crystal, space group, theory, remark, result
InAl3N3As, Pm, HSE06, -, formation energy per atom -0.70 eV/atom
Sc3PtZn2, P-3m1, PBEsol, without LO-TO splitting, highest-frequency Γ mode without LO–TO splitting 249 cm-1
AuGeAs2, C2/m, HSE06, -, incompressibility 73 GPa
RbGaGeBr2Cl4, C2, PBEsol, -, mean clamped-ion dielectric constant 3.398; orientationally averaged refractive index in the long-wavelength limit 1.843